Simulation summary

initially bare anatase TiO2(101), after replacing 2.6 O per nm² by 2 Cl each, 1.16 nm² cell by r2SCAN+rVV10 (remark: from a provisional projection) → ⟨ICOHP⟩ of intact Ti–O back bonds, before modification, surface Ti sites taking up 1 added Cl -4.33 eV, average Ti-O back-bond ICOHP after surface modification (unbroken bonds, surface Ti with 1 added Cl) -4.37 eV